When Cu2ZnSiTe2Se2 (P1) is calculated with sX-LDA (remark: doubtful: it includes the strain energy of another functional's geometry), the energy of mixing ΔE_mix (reference states: Cu₂ZnSiTe₄ and Cu₂ZnSiSe₄, both in space group P1) is 11.98 meV per atom.

We ran PBEsol on ordered Cu₂ZnSiTe₀.₅Se₃.₅ (P1) and found that its energy of mixing ΔE_mix (reference states: Cu₂ZnSiTe₄ and Cu₂ZnSiSe₄, both in space group P1) is 7.708 meV per atom.